Computed values

MgNb2N4 in C2/m by r²SCAN -> volume per atom 11.9 A^3/atom
GaCrMoTe4 in P3m1, #156 by r2SCAN+rVV10 -> ρ 6.29 g/cm^3, formation energy with respect to competing phases 165 meV/atom, E_coh per atom 3.48 eV atom⁻¹, Fermi-level density of states 0.40 per eV per atom